Simulation summary

Ga-Zn-O in the amorphous phase (Ga:Zn at. ratio 2:1), Ga atom (neighbours O at 1.83, 1.85, 1.96 and 1.99 Å; nearest metal Zn at 2.68 Å; 2.74 Å from the defect) at an O vacancy (charge +2; the missing O was bonded to 3 Ga; nearest metals Ga at 2.7 Å, Ga at 2.7 Å, Ga at 3.3 Å, Zn at 3.3 Å and Ga at 3.3 Å) by r2SCAN (remark: not checked against measurements; a learned potential made the glass; without the cell's charged background, about 0.2 eV higher per unit of positive charge; with the core hole its sign may differ) -> Ga 1s binding energy shift in the initial-state approximation, relative to the Ga mean in the pristine film 0.57 eV, initial-state Ga 1s core-level binding energy shift relative to the same atom in the defect-free structure 0.49 eV
In-Ga-O in the amorphous phase (In:Ga at. ratio 1:5), Ga atom (neighbours O at 1.83, 1.83 and 1.84 Å; H at 1.67 Å; nearest metal Ga at 2.98 Å; 1.67 Å from the defect) at an O vacancy holding one H (charge +1; as H on metal; the missing O was bonded to 3 Ga; nearest metals Ga at 1.9 Å, Ga at 2.2 Å, Ga at 2.5 Å, Ga at 3.4 Å and Ga at 3.4 Å) by r2SCAN (remark: not checked against measurements; a learned potential made the glass; includes a lasting rearrangement of the glass; without the cell's charged background, about 0.2 eV higher per unit of positive charge; with the core hole its sign may differ) -> Ga 1s binding energy shift in the initial-state approximation, relative to the Ga mean in the pristine film 0.16 eV, initial-state Ga 1s core-level binding energy shift relative to the same atom in the defect-free structure 0.53 eV
amorphous Ga-Zn oxide (Ga:Zn = 5:1), Ga atom (bonded to 4 O; 3.11 Å from the defect) at interstitial H (charge -1; as a hydroxyl; nearest metals Ga at 2.3 Å, Zn at 2.4 Å, Ga at 2.6 Å, Ga at 3.1 Å and Zn at 3.2 Å) by r2SCAN (remark: not checked against measurements; a learned potential made the glass; metals trap two of the electrons; without the cell's charged background, about 0.2 eV higher per unit of positive charge; with the core hole its sign may differ) -> Ga 1s binding energy shift in the initial-state approximation, relative to the Ga mean in the pristine film 0.07 eV, initial-state Ga 1s core-level binding energy shift relative to the same atom in the defect-free structure 0.07 eV
am-Ga2O3, Ga atom (bonded to 5 O; 3.36 Å from the defect) at interstitial H (charge -1; as a hydroxyl; nearest metals Ga at 2.5 Å, Ga at 2.5 Å, Ga at 2.8 Å, Ga at 2.9 Å and Ga at 3.1 Å) by r2SCAN (remark: not checked against measurements; a learned potential made the glass; metals trap two of the electrons; without the cell's charged background, about 0.2 eV higher per unit of positive charge; with the core hole its sign may differ) -> Ga 1s binding energy shift in the initial-state approximation, relative to the Ga mean in the pristine film -0.13 eV, initial-state Ga 1s core-level binding energy shift relative to the same atom in the defect-free structure -0.40 eV
non-crystalline In–Ga–Zn oxide with [In]:[Ga]:[Zn] = 1:4:1, Ga atom (bonded to 5 O; to 6 O without the defect; 2.43 Å from the defect) at an O vacancy (charge +2; the missing O was bonded to 3 Ga; nearest metals Ga at 2.4 Å, Ga at 2.7 Å, Ga at 2.9 Å, Ga at 3.3 Å and Ga at 3.5 Å) by r2SCAN (remark: not checked against measurements; a learned potential made the glass; without the cell's charged background, about 0.2 eV higher per unit of positive charge; with the core hole its sign may differ) -> Ga 1s binding energy shift in the initial-state approximation, relative to the Ga mean in the pristine film 0.09 eV, initial-state Ga 1s core-level binding energy shift relative to the same atom in the defect-free structure 0.10 eV